RPBE gives Zr at the coincidence interface of Cu(111) with bcc Ta(110) (one solute atom per 0.78 nm², matched at 14:10 surface cells, rotated by 10.2°, Ta strained by 3.1% and -2.7%) (remark: the same calculation in r2SCAN missed its lab check; an idealized interface, with no sites tried inside the Ta; the conductor would break within itself first) a change in ideal work of separation per segregant atom, Rice-Wang thermodynamic model, segregant on the Cu fracture surface (negative if embrittling) of 0.50 eV.

ωB97X-D3(BJ) gives gaseous SiCl2(NEtMe) (name: dichloro(ethylmethylamido)silicon) a Hirshfeld atomic charge of Si of 0.28 e, a Hirshfeld atomic charge of each Cl of -0.13 e, a NMeEt ligand charge (Hirshfeld) of -0.02 e, a Hirshfeld spin population ρ$_{spin}$(Si) of 0.62, a Hirshfeld spin population on each Cl atom of 0.11 and a sum of Hirshfeld atomic spin populations over the ethylmethylamido ligand of 0.16.